DFT results

SnNbTe₂SSe [No. 6]
functional: HSE06+D3(BJ)
remark: doubtful: it includes the strain energy of another functional's geometry
excess enthalpy over a mechanical mixture of Pm NbSnS₃Se and Pm NbSnTe₃Se: 8.604 meV atom⁻¹

Sn₂Nb₂Te₅SSe₂ [No. 8]
functional: HSE03
remark: doubtful: it includes the strain energy of another functional's geometry
excess enthalpy over a mechanical mixture of Pm NbSnS₃Se and Pm NbSnTe₃Se: 8.234 meV atom⁻¹